TaFeSi (tantalum iron silicide) (Pnma, #62), (100) facet, t_film = 6.1 Å by HSE -> E_vac − EF 4.83 eV